| Compound | Space group | Theory | Reflectivity at 450 nm [%] | Reflectivity at 550 nm [%] | Reflectivity at 633 nm [%] | Reflectivity at 650 nm [%] |
|---|---|---|---|---|---|---|
| Ni2Sb3Te | Pm | r2SCAN meta-GGA | 60 | 59 | 60 | 60 |
| SrMg<sub>6</sub>Ag<sub>2</sub> | P4/mmm, no. 123 | r2SCAN meta-GGA | 85 | 81 | 80 | 80 |
| LaTcNiSi<sub>2</sub> | I-4m2, no. 119 | r2SCAN meta-GGA | 41 | 42 | 54 | 55 |
| Hf<sub>3</sub>ZrCo<sub>2</sub> | Pmc2<sub>1</sub>, no. 26 | r2SCAN meta-GGA | 53 | 50 | 51 | 52 |
| BaRh2B2 | Fddd | r2SCAN meta-GGA | 47 | 49 | 46 | 45 |
| HfNTe | Pmmn, no. 59 | r2SCAN+rVV10 | 16 | 39 | 39 | 39 |
| erbium trialuminide | Pm-3m, no. 221 | r2SCAN meta-GGA | 64 | 62 | 60 | 60 |
| Sc<sub>5</sub>Pd<sub>2</sub>As | I4/mcm, no. 140 | r2SCAN meta-GGA | 36 | 42 | 53 | 55 |
| Ru<sub>2</sub>ZrSn | P4/mmm, no. 123 | r2SCAN meta-GGA | 48 | 48 | 48 | 48 |
| Mg2Ge | P4/nmm | r2SCAN meta-GGA | 64 | 58 | 53 | 52 |
| YTeSe | Immm, no. 71 | r2SCAN+rVV10 | 23 | 36 | 43 | 43 |
| HfSiP | P4/nmm, no. 129 | r2SCAN meta-GGA | 48 | 41 | 38 | 37 |
| YMg<sub>6</sub>Hf | Cmmm, no. 65 | r2SCAN meta-GGA | 55 | 56 | 59 | 59 |
| Ca2Au3Sb | Fmmm | r2SCAN meta-GGA | 42 | 54 | 52 | 52 |
| SnSbTeSe<sub>2</sub> | P2<sub>1</sub>/m, no. 11 | r2SCAN+rVV10 | 50 | 45 | 43 | 43 |
| Pd<sub>8</sub>GaAs<sub>2</sub> | Immm, no. 71 | r2SCAN meta-GGA | 53 | 60 | 59 | 59 |